DFT results

| crystal | symmetry | case | method | remark | result |
|---|---|---|---|---|---|
| gaseous BPhCl2 | - | name: dichloro(phenyl)borane | ωB97X-D3(BJ) | - | distance between the central B atom and a coordinating C atom 1.548 angstrom; distance between the central B atom and a coordinating Cl atom 1.755 angstrom; ∠C–B–Cl 122 degrees; Cl–B–Cl angle 117 degrees |
| breaking of the Si-N bond in a cluster model of SiCN, SiF3-NHSi(CH3)3, on reaction with HF2⁻ in the aqueous phase | - | extra explicit waters: 3, etchant: 1 M, mechanism: associative | ωB97M-V/SMD//B3LYP-D4 | this method missed its lab check | third-intermediate (adduct) electronic energy relative to the reactants at infinite separation -134.7 kJ/mol; electronic energy of the fourth transition state relative to the separated reactants (Si-N breaks and H transfer) -83.4 kJ/mol; ΔEel(separated reactants → product complex) -166.0 kJ/mol |
| bare VN(100) surface | - | 0.67 nm² slab cell | r2SCAN+rVV10 | its electronic state is in doubt | φ 3.64 eV |
| gallium zinc oxide (amorphous, 5 Ga per 1 Zn) | - | O atom (bonded to 3 Ga and 1 Zn at 1.96 to 2.08 Å), quenched structure 3, no defects | HSE06 on r2SCAN geometries | such values missed their lab check; a learned potential made the glass | C_Q(¹⁷O) 1.95 MHz |
| second intermediate in the aqueous cleavage of the Si-H bond of Si(CH3)3-H (a cluster model of hydrogen-rich SiC or SiCO) by OH⁻ | - | 3 further explicit waters, etchant at 1 mol/L, associative path; at this point: with the bond broken and a new group on the center | ωB97M-V/SMD//B3LYP-D4 | - | intrinsic atomic orbital (IAO) charge on the Si center 1.58 e; net atomic charge of the leaving H from IAO population analysis -0.54 e; Wiberg bond order of the new Si–O bond 0.75 |
| cubic BAs | F-43m | Mo on B's site, neutral, 1 unpaired electron, 1e20 defects/cm³ | HSE06 (partly with r2SCAN force constants) + T-matrix and Boltzmann transport | the same calculation in r2SCAN missed its lab check; leaves out scattering by the defect's spin or reorientation; rough, as its electronic state depends on the k-points | average defect scattering rate of 1.5 THz phonons from mass contrast alone 0.33 ns⁻¹; average defect scattering rate of 2 THz phonons from mass contrast alone 1.3 ns⁻¹; average defect scattering rate of 3 THz phonons from mass contrast alone 14 ns⁻¹; average defect scattering rate of 4 THz phonons from mass contrast alone 93 ns⁻¹; average defect scattering rate of 6 THz phonons from mass contrast alone 32 ns⁻¹; average defect scattering rate of 8 THz phonons from mass contrast alone 30 ns⁻¹ |
| adsorbate-free Ir (111) facet | - | C atom (bonded to O and 2 C; one of 3 alike) of intact adsorbed Ir(acac)3, adsorption density 0.63 nm⁻² | r2SCAN ΔSCF on r2SCAN+rVV10 geometries | its lab check passed, but had no case like this; a charge-transfer final state, so the main line may lie higher | BE(C 1s) relative to the Fermi edge with single-line experimental calibration 286.12 eV |
| 3C-SiC | F-43m | P on Si's site next to a vacancy of Si, 3C polytype, charge 0, spin 3/2, about Cs symmetry | r2SCAN on HSE06 geometries | - | total spin population on the C atoms 2.90 electrons; total spin population on the P atoms 0.01 electrons; total spin population on the Si atoms 0.10 electrons |
| a Ga dangling bond (backed by two As and one O) with Ge in place of the Ga near the interface of Al2O3 on cation-terminated In0.5Ga0.5As(001) | - | 0.3 Å into the In0.5Ga0.5As from interface 2, the lower cation-terminated (001) face of In0.5Ga0.5As against Al2O3 | HSE06 | one site in one model; this method missed its lab check | Fermi contact coupling of 73Ge at the atom carrying the most spin, charge state -1 -47.2 MHz |
| hexagonal NbSi2 | P6222, #180 | C40 structure, uniaxial tension along [10-10], all other stress components relaxed | r2SCAN | - | lateral strain ε_lat normal to the plane containing the load axis and [-12-10] at 15% longitudinal tensile strain -2.2 %; lateral strain ε_lat normal to the plane containing the load axis and [-12-10] at 17.5% longitudinal tensile strain -2.8 %; lateral strain ε_lat normal to the plane containing the load axis and [-12-10] at 20% longitudinal tensile strain -3.9 % |
| amorphous In-Ga-Zn oxide (In:Ga:Zn = 3:2:1) | - | O atom (bonded to 2 In, 1 Ga and 1 Zn; 3.52 Å from the defect) at an O vacancy holding one H (charge -1; as H on metal; the missing O was bonded to 2 In and 2 Ga; nearest metals Ga at 1.7 Å, Ga at 1.9 Å, In at 2.9 Å, In at 3.4 Å and In at 3.4 Å) | r2SCAN | such values missed their lab check; a learned potential made the glass; it may ionize in a larger cell; metals trap two of the electrons, and in HSE06 such forms are almost never as stable as charge +1; includes a lasting rearrangement of the glass | C_Q(¹⁷O) 2.61 MHz; quadrupolar asymmetry 0.87 |
| hexagonal La2O3 | - | La-site Hf adjacent to La-site Hf (HfLa–HfLa), charge state +2, at the O site coordinated by 4 La at 2.37–2.45 Å | r2SCAN | such values missed their lab check, which had only other elements | lanthanum 3d initial-state core-level shift (CLS) in binding energy with respect to the pristine crystal, for the one atom with the lower value among 2 inequivalent types 5.6 Å from the center of the defect 0.15 eV; initial-state ΔEB(La 3d) w.r.t. perfect crystal (one atom at r = 5.6 Å from defect center, higher-valued of 2 site types at this r) 0.23 eV |
| hydroxylated α-Al2O3(0001) surface bearing 15.3 bridging OH per nm² | - | reaction O-H* + O-B(OH)2* → (O)2B(OH)* + H2O (condensation; following O-H* + BCl3 → O-BCl2* + HCl and then O-BCl2* + H2O → O-BCl(OH)* + HCl and then O-BCl(OH)* + H2O → O-B(OH)2* + HCl; the grafted B is bonded to one O of the surface), A_cell = 1.37 nm² | r2SCAN+rVV10 | - | theoretical thin-slab Eg including surface states prior to reaction 5.10 eV; theoretical energy gap of the thin slab including surface states at the reaction's saddle point 5.20 eV; theoretical E_gap (thin slab, incl. surface states, after reaction, any gas product removed) 5.26 eV |
| zircon-type HfSiO4 | - | Si-site P adjacent to a Hf vacancy defect (PSi–VHf), charge -3, C2v symmetry, atom: the defect's P, with 4 O as neighbours | r2SCAN | - | on-site force constant along the stiffest axis (all other atoms fixed) 79.9 eV/Å²; on-site IFC (intermediate axis, other atoms fixed) 64.8 eV/Å²; on-site force constant along the softest direction (all other atoms fixed) 46.6 eV/Å² |
| a-HfO2/a-SiO2 capacitor with TiN(001) top and bottom electrodes and an extra 1.7 O atoms per nm² | - | O atom (bonded to 3 Hf at 1.98 to 2.45 Å; 2.7 Å from the defect's centre; 2.6 Å into the amorphous HfO2 from the electrode's outer plane) at a Ti vacancy (in the electrode's outer plane against the amorphous HfO2) in a stack | PBEsol ΔSCF on r2SCAN geometries | atoms' shifts narrowly missed their lab check; one small model of the interface; the stack has a lower, rebuilt form; the shift's zero is unsure by a few tenths of an eV | O 1s binding energy minus its average over sites 3 to 5.5 Å from the metal in amorphous HfO2 without the defect -0.88 eV; initial-state contribution to the O 1s core-level shift relative to the average line 3 to 5.5 Å from the metal in defect-free amorphous HfO2 -0.78 eV; O 1s final-state shift relative to the mean line of defect-free amorphous HfO2 between 3 and 5.5 Å from the metal -0.10 eV |
| β-Si3N4(0001) with surface group densities of 6.0 nm⁻² for NH2 and 6.0 nm⁻² for NH | - | etch step (*N)2(*NH)SiF + HF(g) + H2O(g) → (*N)2SiF2···*NH2 + H2O(g) (HF adding across the Si-N back bond (to *NH), with H2O as the proton's relay; biaxially strained by -4%), A_cell = 1.38 nm² | HSE06-D3(BJ)//r2SCAN+rVV10 | - | theoretical Eg of the thin slab before reaction, surface states included 4.19 eV; slab HOMO energy vs. vacuum before the reaction step -4.89 eV; lowest unoccupied orbital energy of the initial slab on the absolute vacuum scale -0.70 eV |